Simulation summary

According to r2SCAN meta-GGA, Li6Pr3Bi3Te4O24 (space group I4132, cubic) (remark: 4f moments left out) has a net magnetization of 0.00 μB per atom.